First-principles data

CrCoH (Pmma) was studied in DFT (r2SCAN), where its Drude plasma energy ħΩ_p equals 2.72 eV, its √⟨v_F²⟩ equals 2.82 ×10⁵ m/s, its interconnect figure of merit ρλ equals 19.4 ×10⁻¹⁶ Ω m², its minimum plasma energy ħω_p equals 2.39 eV, its largest principal value of ωp equals 3.01 eV and its ρ0λ along the best axis equals 16.1 ×10⁻¹⁶ Ω m². Within DFT (r2SCAN), HfZrP (Pnma, orthorhombic) is found to have a Vzz(Hf) of 1.55 ×10²¹ V/m², an EFG asymmetry parameter η at the Hf site of 0.47, an unsigned quadrupole coupling constant (QCC) of Hf of 126 MHz, a maximum hafnium nuclear quadrupole resonance (NQR) frequency of 26.4 MHz, a Vzz(Zr) of 1.46 ×10²¹ V/m² and an EFG asymmetry parameter η at the Zr site of 0.85.